Calculated properties

r2SCAN+U gives monoclinic KAcCuO₃ (space group C2/m) a convex hull distance ΔE_hull of 6 meV/atom, a density of 6.40 g/cm^3 and a ΔE_f with SOC of -2.214 eV/atom. HSE gives Cr2(SO4)3 (space group P21/c) a computed electronic band gap of 4.75 eV. r²SCAN predicts that rhombohedral Au₂GaSb (space group R3m) has a Sb quadrupolar coupling magnitude of 31.4 MHz and a Sb NQR frequency ν_NQR (highest line) of 9.42 MHz. r²SCAN predicts that Ni3GeB (space group P63/mmc) has a computed electronic band gap of 0.00 eV. r2SCAN shifted to the HSE06 gap predicts that PdPtSbO6 (space group C2/c) has a n(0) of 3.22, an electronic dielectric constant of 10.4, a real refractive index (589 nm) of 3.35, a long-wavelength Δn of 0.274, a birefringence (λ = 589 nm) of 0.811 and a photon energy at which the direct absorption coefficient reaches 1 μm⁻¹ of 1.31 eV. r²SCAN predicts that monoclinic K₆Cu₂O₅ (space group C2/m) has a convex hull distance ΔE_hull of 52 meV/atom, a crystal binding energy relative to isolated atoms of 3.25 eV/atom and a density of 2.94 g/cm^3. r²SCAN predicts that trigonal ZrTi₃Sb₂As₂ (space group P3m1) has an optical absorption per unit volume of a small spherical particle in water between 400 and 700 nm of 13 μm²/μm³ and an optical absorption per unit volume of a small spherical particle in water between 700 and 1350 nm of 5.6 μm²/μm³. r²SCAN predicts that PbAl3(BO3)4 (space group R32) has a B–O nearest-neighbor distance of 1.37 Å, an Al–O nearest-neighbor distance of 1.86 Å and a Pb–O nearest-neighbor distance of 2.38 Å. r2SCAN with spin–orbit coupling gives triclinic C₁₃H₁₁Cl₂NO₂S (space group P-1) a valence-band spin-splitting energy of 0.00 meV, a spin-splitting coefficient α_VB of 0.00 eV Å, a spin splitting of the conduction band of 0.00 meV and a spin-splitting coefficient α for conduction electrons of 0.00 eV Å. r2SCAN+U predicts that monoclinic TlCr₃O₈ (space group C2/m) has an asymptotic Curie temperature of -9.2 K. r²SCAN gives tetragonal HfNi₁₂Ga₃ (space group P4/mmm) an average partial charge on hafnium by Bader partitioning of 1.59 e, an average partial charge on nickel by Bader partitioning of -0.24 e and an average partial charge on gallium by Bader partitioning of 0.45 e. r2SCAN+rVV10 shifted to the HSE06 gap gives triclinic C₁₁H₁₆N₂O₃ (space group P-1) a refractive index at 589 nm in a direction 23° from the b axis of 1.58, a refractive index at 589 nm for light polarized at 15° to a of 1.77 and an index of refraction at 589 nm for light polarized 24° from the c-axis of 1.92. r²SCAN gives orthorhombic La₃PtAu₂ (space group Immm) a La 5d partial density of states at the Fermi level per eV per La atom of 0.79, a La 4f partial density of states at the Fermi level per eV per La atom of 0.085, a Pt 5d partial density of states at the Fermi level per eV per Pt atom of 0.044 and an Au 5d partial density of states at the Fermi level per eV per Au atom of 0.030. r2SCAN shifted to the HSE06 gap gives monoclinic Y₅O₄(TeO₃)₂Cl₃ (space group C2/m) a n(0) of 1.94, an electronic dielectric constant of 3.78, a real refractive index (589 nm) of 1.98, a long-wavelength Δn of 0.088, a birefringence (λ = 589 nm) of 0.096 and an Abbe coefficient of 34. r²SCAN gives hexagonal Zr₂Fe₃Al (space group P6₃/mmc) a G of 80.9 GPa, an elastic modulus (E) of 201 GPa, a Poisson's ratio ν of 0.24, a density of 6.83 g/cm^3, a modulus of hydrostatic compression of 129 GPa and a universal anisotropy factor A_U of 0.25. HSE predicts that orthorhombic AcMnO₂S (space group Cmcm) has a computed electronic band gap of 3.26 eV. r²SCAN gives monoclinic TmYb₂(BO₃)₂ (space group C2/m) a B–O nearest-neighbor distance of 1.40 Å, a Tm–O nearest-neighbor distance of 2.16 Å and an Yb–O nearest-neighbor distance of 2.40 Å. r²SCAN predicts that cubic rubidium borohydride (space group F-43m) has a formation enthalpy of -0.45 eV/atom. In the lab, RbBH4 (Fm-3m) shows a formation enthalpy of -246 kJ/mol (298 K). r2SCAN+U predicts that tetragonal Li₂MnHfO₄ (space group I-4m2) has a formation enthalpy of -2.78 eV/atom. r²SCAN gives monoclinic Ac₅Nb₂O₁₂ (space group C2/m) a largest sphere-integrated spin magnetic moment of 0.21 Bohr magnetons. r2SCAN+U gives olivine MgCoSiO₄ a valence-band separation E_v1 − E_v2 within the VBM spin channel of 0.00 eV. r²SCAN gives monoclinic CdSe₂O₅ (space group C2/c) a compression modulus of 37 GPa. r²SCAN gives tetragonal La₂RhPd₃Al₄ (space group P-4m2) a La 5d partial density of states at the Fermi level per eV per La atom of 1.06, a La 4f partial density of states at the Fermi level per eV per La atom of 0.098, a Rh 4d partial density of states at the Fermi level per eV per Rh atom of 0.68, a Pd 4d partial density of states at the Fermi level per eV per Pd atom of 0.26 and an Al 3p partial density of states at the Fermi level per eV per Al atom of 0.71. r²SCAN predicts that Sc5Ni2As (space group I4/mcm) has an average partial charge on scandium by Bader partitioning of 1.33 e, an average partial charge on nickel by Bader partitioning of -2.12 e and an average partial charge on arsenic by Bader partitioning of -2.19 e. r2SCAN+rVV10 predicts that monoclinic Sr₂Sn₂N (space group P2₁/m) has a reflectance at 450 nm of 41 %, a reflectance at 550 nm of 37 %, a reflectance at 633 nm of 38 % and a reflectance at 650 nm of 38 %. r2SCAN+rVV10 predicts that rhombohedral Y₈PTe₄Se₃ (space group R-3m) has a reflectance dip wavelength of 420 nm and a reflectance at the local minimum of the reflection spectrum of 19 %. r²SCAN predicts that cubic Ba₁₂Ag₆In (space group Im-3) has an In 5p PDOS per atom integrated over occupied states of 3.7 and an occupied In 5p band centre relative to E_F of -0.56 eV. r2SCAN+U predicts that WP3O9 (space group Cc) has a convex hull distance ΔE_hull of 0.0 meV/atom and a density of 4.02 g/cm^3. r²SCAN predicts that La3Ge3Si2 (space group Cmcm) has an imaginary part of the interband dielectric function at 3 eV of 13 and an imaginary part of the interband dielectric function at 5 eV of 8.4. r2SCAN+rVV10 shifted to the HSE06 gap predicts that Fr3K(TeO3)2 (space group P-3m1) has a photon energy at which the direct absorption coefficient reaches 1 μm⁻¹ of 4.66 eV, a computed absorption edge offset above E_g of 0.11 eV, a photon energy at which the direct absorption coefficient reaches 10 μm⁻¹ of 4.74 eV, a coefficient of direct absorption for 589 nm light of 0.00 per μm and an ideal solar cell efficiency for a 0.5 μm thick absorber with direct absorption only of 0.0 %. HSE gives Ba2AlSnS5 (space group Cmc21) a computed electronic band gap of 0.34 eV. r2SCAN+rVV10 gives CsNpSe2 (space group P63/mmc) an absolute value of the spin moment μ_S at the Np site (SOC included) of 3.62 Bohr magnetons and a total m_s (with SOC) of 3.88 μB per formula unit.